DFT results

At the PBEsol+D3(BJ)-ATM level, tetragonal BaSrSn2N4 [I-4, #82] (remark: doubtful: the cell and its end members may not have kept one structure) shows an alloy formation enthalpy from the I-42d parent compounds BaSnN2 and SrSnN2 of 10.71 meV per atom.